Simulation summary

thin melt-quenched IrO2 film on fcc Ir(111), layer of 41 atoms per nm², mean of 2 samples, 102 Å² surface cell | LAK + Boltzmann transport (remark: the same calculation in r2SCAN missed its lab check; a learned potential made the layer) | complement of the specularity parameter, 1 - p (0 for specular scattering): 0.822 | dρ/d(1/t) per surface in the thick-film limit: 4.86 μΩ cm nm
Al-terminated θ-CuAl2(110) surface with one Si adatom per supercell, cut with its top layer 1.35 Å above the next (Al) layer, termination variant 1, 163 Å² surface cell | r2SCAN + Boltzmann transport (remark: this method missed its lab check on pure metals) | complement of the specularity parameter, 1 - p (0 for specular scattering): 0.575 | excess resistivity × film thickness per surface, thick-film limit, mean over current directions: 7.52 μΩ cm nm | resistivity increase due to surface scattering times film thickness, per surface, for thick films carrying current along [001]: 6.99 μΩ cm nm | resistivity increase due to surface scattering times film thickness, per surface, for thick films carrying current along [1-10]: 8.06 μΩ cm nm | diffuse surface scattering cross section per defect: 30.7 Å² | increase in ρt over the clean surface, normalized to 1 defect per nm²: 4.02 μΩ cm nm
Co/Si-terminated B20 CoSi(100) with a flat, clean surface, cut with its top layer 1.32 Å above the next (Co/Si) layer, primitive surface cell | PBEsol + Boltzmann transport (remark: the same calculation in r2SCAN missed its lab check on pure metals; leaves out conduction by topological surface states) | complement of the specularity parameter, 1 - p (0 for specular scattering): 0.185 | excess resistivity × film thickness per surface, thick-film limit, mean over current directions: 32.92 μΩ cm nm | single-surface contribution to Δρ·d in a thick film with current along the better-conducting of two orthogonal in-plane axes: 32.37 μΩ cm nm | Δρ·d per surface (thick-film limit, current along the higher-resistivity of two orthogonal in-plane axes): 33.47 μΩ cm nm | unrelaxed 1 − p, with p the Fuchs specularity parameter (0 for specular reflection): 0.183 | resistivity increase due to surface scattering times film thickness, per surface, for thick films with specularity set to zero: 178.37 μΩ cm nm
NiSi(010) (MnP structure) roughened with 0.75 ML of native adatoms randomly placed on lattice sites, mean of 2 samples, 114 Å² surface cell | LAK + Boltzmann transport (remark: the same calculation in r2SCAN missed its lab check on pure metals) | complement of the specularity parameter, 1 - p (0 for specular scattering): 0.885 | excess resistivity × film thickness per surface, thick-film limit, mean over current directions: 19.26 μΩ cm nm | resistivity increase due to surface scattering times film thickness, per surface, for thick films carrying current along [100]: 15.08 μΩ cm nm | resistivity increase due to surface scattering times film thickness, per surface, for thick films carrying current along [001]: 23.44 μΩ cm nm
hcp Ru(11-20) under a thin melt-quenched Al2O3 layer, layer of 50 atoms per nm², mean of 2 samples, 80 Å² surface cell | r2SCAN + Boltzmann transport (remark: this method missed its lab check; a learned potential made the layer) | complement of the specularity parameter, 1 - p (0 for specular scattering): 0.807 | excess resistivity × film thickness per surface, thick-film limit, mean over current directions: 6.22 μΩ cm nm | resistivity increase due to surface scattering times film thickness, per surface, for thick films carrying current along [0001]: 3.49 μΩ cm nm | resistivity increase due to surface scattering times film thickness, per surface, for thick films carrying current along [1-100]: 8.94 μΩ cm nm
bcc Mo(211) roughened by a two-layer-high mound of about one monolayer of its own atoms, 146 Å² surface cell | PBEsol + Boltzmann transport (remark: the same calculation in r2SCAN missed its lab check) | complement of the specularity parameter, 1 - p (0 for specular scattering): 0.798 | excess resistivity × film thickness per surface, thick-film limit, mean over current directions: 8.90 μΩ cm nm | resistivity increase due to surface scattering times film thickness, per surface, for thick films carrying current along [1-1-1]: 7.86 μΩ cm nm | resistivity increase due to surface scattering times film thickness, per surface, for thick films carrying current along [01-1]: 9.93 μΩ cm nm
C11b MoSi2(110) with a flat, clean surface, 142 Å² surface cell | LAK + Boltzmann transport (remark: the same calculation in r2SCAN missed its lab check on pure metals) | complement of the specularity parameter, 1 - p (0 for specular scattering): 0.000 | excess resistivity × film thickness per surface, thick-film limit, mean over current directions: 0.00 μΩ cm nm | resistivity increase due to surface scattering times film thickness, per surface, for thick films carrying current along [1-10]: 0.00 μΩ cm nm | resistivity increase due to surface scattering times film thickness, per surface, for thick films carrying current along [001]: 0.00 μΩ cm nm | unrelaxed 1 − p, with p the Fuchs specularity parameter (0 for specular reflection): 0.000 | resistivity increase due to surface scattering times film thickness, per surface, for thick films with specularity set to zero: 105.72 μΩ cm nm
CsCl-type ScAl(110) with one adsorbed O atom per cell, 128 Å² surface cell | PBEsol + Boltzmann transport (remark: the same calculation in r2SCAN missed its lab check on pure metals; the bare face reconstructs in this cell) | complement of the specularity parameter, 1 - p (0 for specular scattering): 0.230 | excess resistivity × film thickness per surface, thick-film limit, mean over current directions: 8.74 μΩ cm nm | resistivity increase due to surface scattering times film thickness, per surface, for thick films carrying current along [001]: 7.67 μΩ cm nm | resistivity increase due to surface scattering times film thickness, per surface, for thick films carrying current along [1-10]: 9.76 μΩ cm nm | diffuse surface scattering cross section per defect: 23.8 Å² | increase in ρt over the clean surface, normalized to 1 defect per nm²: 9.03 μΩ cm nm